DFT results

TaPO5 (space group No. 129), As substitutional on P, 1 in 8 by r2SCAN (remark: doubtful) → substitution energy 4.27 eV
ScPd5Ag2 (100) surface (space group No. 139), 6.0 Å film by WC (remark: doubtful) → density of states within about 0.2 eV of the Fermi level 0.434 states/eV per atom
AuAg2 (space group No. 71) by SevenNet-0 (machine-learned potential) → volume 18.1 Å³/atom
Ca3YPt4 (space group No. 139), neutral missing Pt atom, 32-atom cell, from the pure elements by vdW-DF3-opt1 (remark: doubtful: it includes the strain energy of another functional's geometry) → formation energy 1.64 eV
Pb6S2SeTe3 (space group C2/m), neutral Pb-on-S antisite, 36-atom cell, from the pure elements by LDA (remark: doubtful: it includes the strain energy of another functional's geometry) → formation energy 1.79 eV
TaTiFe (space group No. 74) by r2SCAN+rVV10 → density of states within about 0.4 eV of the Fermi level 0.728 states/eV per atom, spin polarisation near the Fermi level 33.08 %, largest spin moment on one atom 1.866 μB
ordered Mg0.4Zn0.6S0.2Se0.8 (space group No. 160) by r2SCAN → formation energy -1.10 eV/atom
ordered BaSb0.5As1.5P (space group No. 1) by PBEsol → volume 27.1 Å³/atom
YPtGa2Al4 (space group No. 123) by PBEsol → density of states within about 0.4 eV of the Fermi level 0.238 states/eV per atom
ordered AgAl0.5Ga0.5Te2 (space group No. 82), Zn substitutional on Al, 1 in 4 by PET-OMAD-S (machine-learned potential) → substitution energy 0.32 eV
Be2ZnSe3 (010) surface (space group No. 9), 5.6 Å film by GW (G0W0@PBEsol) → computed smallest direct gap 4.111 eV
Au2AsPO8 (space group No. 5) by PBEsol+D3(BJ) (remark: doubtful: it includes the strain energy of another functional's geometry) → formation energy -0.94 eV/atom